{"compound": "one N atom on a free-standing trigonal-prismatic (1H) MoS2 monolayer with one missing S in each face at the closest possible spacing", "system": "at the transition state for passing through", "method": "r2SCAN+rVV10", "remark": "bonds of the sheet break open", "perpendicular distance to the sheet mid-plane [angstrom]": 0.00, "Bader charge on N [e]": -1.31, "N magnetic moment integrated in the PAW sphere [μ_B]": 0.06, "minimum N(guest)–Mo(sheet) distance [angstrom]": 1.92, "maximum displacement of the membrane atoms [angstrom]": 0.33, "distortion energy of the sheet [eV]": 1.20}
{"compound": "single Rh atom on free-standing ML 1T-ZrS2 with a top-bottom S vacancy pair at the shortest possible separation", "system": "at the transition state for passing through", "method": "r2SCAN+rVV10", "perpendicular distance from the mid-plane of the sheet [angstrom]": 0.82, "E_def of the sheet [eV]": 0.66}